Simulation summary

Sn$_5$Ru$_8$Ta$_3$ (R$\bar{3}$m)
functional: r²SCAN
heat of formation: -0.26 eV atom⁻¹

VW4MnZn6Al12 (Pm)
functional: r²SCAN+rVV10
heat of formation: -0.15 eV atom⁻¹

Ni3Pt7B (Cmcm)
functional: r²SCAN
heat of formation: -0.11 eV atom⁻¹

Pd$_2$NdNa$_2$ (P4/mbm)
functional: r²SCAN
heat of formation: -0.16 eV atom⁻¹

Ba2Ag6As5 (I4/mmm)
functional: r²SCAN
heat of formation: -0.43 eV atom⁻¹

Cd3AsCl3 (Pm)
functional: r²SCAN+rVV10
heat of formation: -0.90 eV atom⁻¹

Bi$_2$CoFe$_4$ (I4/mcm)
functional: r²SCAN
heat of formation: 0.27 eV atom⁻¹

Cs5Na13(BO3)6 (P1)
functional: r²SCAN
heat of formation: -2.12 eV atom⁻¹

Ni2PtGa3 (Cmmm)
functional: r²SCAN
heat of formation: -0.49 eV atom⁻¹

WTaCsO$_5$F$_2$ (P1)
functional: r²SCAN+rVV10
heat of formation: -2.91 eV atom⁻¹

NbNiBa$_2$O$_6$ (R3m)
functional: r²SCAN+U
heat of formation: -2.73 eV atom⁻¹

TaLiO$_2$ (P6$_3$/mmc)
functional: r²SCAN+rVV10
heat of formation: -2.57 eV atom⁻¹

Hf$_2$PdBa$_3$O$_9$ (P$\bar{3}$m1)
functional: r²SCANh
heat of formation: -2.98 eV atom⁻¹

aluminium arsenate (R$\bar{3}$)
functional: r²SCAN+rVV10
heat of formation: -2.06 eV atom⁻¹
experimental value: AlAsO4 (P3121): formation enthalpy = -1431.1 kJ/mol (298.15 K)

Y$_4$C$_7$ (P2$_1$/c)
functional: HSE06
heat of formation: -0.35 eV atom⁻¹

MnW$_4$N$_{70}$O (P1)
functional: r²SCAN+rVV10
heat of formation: 0.50 eV atom⁻¹